{"compound": "Sn3Pb2Se6", "space_group": "No. 12", "method": "r2SCAN+rVV10", "states at the Fermi level per eV per atom of its element (Pb 6s)": 0.015, "states at the Fermi level per eV per atom of its element (Pb 6p)": 0.056, "states at the Fermi level per eV per atom of its element (Sn 5s)": 0.14, "states at the Fermi level per eV per atom of its element (Sn 5p)": 0.018, "states at the Fermi level per eV per atom of its element (Se 4p)": 0.16}
{"compound": "In2Ag7Mg3", "space_group": "No. 139", "method": "r2SCAN", "states at the Fermi level per eV per atom of its element (Ag 4d)": 0.034, "states at the Fermi level per eV per atom of its element (In 5s)": 0.075, "states at the Fermi level per eV per atom of its element (In 5p)": 0.50}
{"compound": "BiFeYLa2", "space_group": "No. 123", "method": "r2SCAN+rVV10", "states at the Fermi level per eV per atom of its element (La 5d)": 0.74, "states at the Fermi level per eV per atom of its element (La 4f)": 0.13, "states at the Fermi level per eV per atom of its element (Y 4d)": 0.47, "states at the Fermi level per eV per atom of its element (Fe 3d)": 0.59, "states at the Fermi level per eV per atom of its element (Bi 6s)": 0.008, "states at the Fermi level per eV per atom of its element (Bi 6p)": 0.086}
{"compound": "Au6Zn12Ga", "space_group": "R-3", "method": "r2SCAN", "states at the Fermi level per eV per atom of its element (Au 5d)": 0.050, "states at the Fermi level per eV per atom of its element (Zn 3d)": 0.005, "states at the Fermi level per eV per atom of its element (Ga 4s)": 0.096, "states at the Fermi level per eV per atom of its element (Ga 4p)": 0.33}